1. bare C54-phase TiSi$_{2}$(001), Se atom (in HSe; bonded to H, and to Si and Ti of the surface) of reacted H2Se (split into HSe (on Si and Ti) and H (on Si and Ti)), surface coverage 0.64 nm⁻²: r2SCAN on r2SCAN+rVV10 geometries (remark: the thin slab distorts; the surface is metastable, as it has a lower form; other products may be lower) net Bader charge of the selenium atom in the ground state -0.46 e, Bader charge on core-ionised Se, counting the hole's positive charge -0.30 e, gain in QTAIM electron population of the adsorbate due to the core hole (exaggerates the charge transfer) 0.65